Computed values

r2SCAN run on Ba-Pd-Zn compound BaPdZn₂ (space group Cmcm, No. 63) finished: elastic constant (C11) = 88.5 GPa, elastic constant (C12) = 25.2 GPa, elastic constant (C13) = 54.8 GPa, elastic constant (C22) = 69.1 GPa, elastic constant (C23) = 27.1 GPa, elastic constant (C33) = 72.2 GPa
HSE06 run on NaBa2CeF8 (space group I-4m2) finished: sizes of the largest moments within atomic spheres (Ce) = 0.95 μB
r2SCAN run on Hf₂Ti₃Sb₂ (hafnium titanium antimonide) (space group C2/m, No. 12) finished: elastic constant (C11) = 174 GPa, elastic constant (C12) = 90.1 GPa, elastic constant (C13) = 58.3 GPa, elastic constant (C22) = 155 GPa, elastic constant (C23) = 92.3 GPa, elastic constant (C33) = 174 GPa
r2SCAN run on Rh5Ga4Al (space group P4/mmm) finished: elastic constant (C11) = 314 GPa, elastic constant (C12) = 161 GPa, elastic constant (C13) = 161 GPa, elastic constant (C33) = 313 GPa, elastic constant (C44) = 88.3 GPa, elastic constant (C66) = 91.1 GPa
r²SCAN+rVV10 run on Ca₂LaBiN (calcium lanthanum bismuth nitride) (space group P4/mmm, No. 123) finished: electrons per atom (filled shells, Bi 6p) = 4.3, band centre from the Fermi level (filled shells, Bi 6p) = -3.30 eV, electrons per atom (filled shells, N 2p) = 4.5, band centre from the Fermi level (filled shells, N 2p) = -3.48 eV
r2SCAN run on La-Pt compound La₂Pt₇ (space group R-3m, No. 166) finished: states at Fermi level with spin-orbit coupling = 0.82 per eV per atom, cohesive energy with spin-orbit coupling = 5.79 eV/atom
r²SCAN+U run on BaNbV2O8 (space group P-3m1) finished: plasma frequency = 1.44 eV, rms Fermi velocity = 2.94 ×10⁵ m/s, resistivity times mean free path = 71.7 ×10⁻¹⁶ Ω m², lowest plasma frequency = 0.27 eV, highest plasma frequency = 1.76 eV, resistivity times mean free path along best axis = 48.3 ×10⁻¹⁶ Ω m²
r2SCAN run on Ti-W-Ir compound TiWIr₆ (space group P-6m2, No. 187) finished: interband ε2 (3 eV) = 38, interband ε2 (5 eV) = 13
r²SCAN+rVV10 run on PdPtCl6 (space group C2/m) finished: computed least direct gap with spin-orbit coupling = 0.86 eV
r²SCAN+rVV10 run on CsCu₂TaS₄ (cesium copper tantalum sulfide) (space group Ama2, No. 40) finished: field gradient Vzz (Cs) = -2.45 ×10²¹ V/m², field gradient's asymmetry (Cs) = 0.68, quadrupole coupling size (Cs) = 0.203 MHz, highest NQR line (Cs) = 0.041 MHz, field gradient Vzz (Ta) = -10.6 ×10²¹ V/m², field gradient's asymmetry (Ta) = 0.18
r2SCAN run on AlGaIr₂Fe₂Zr₂ (space group P-4m2, No. 115) finished: mean spins with what they induce (Fe) = 2.32 μB
r²SCAN+rVV10 run on C₁₄H₁₅NO₃S (space group P2₁, No. 4) finished: mean electron effective mass = 5.60 electron masses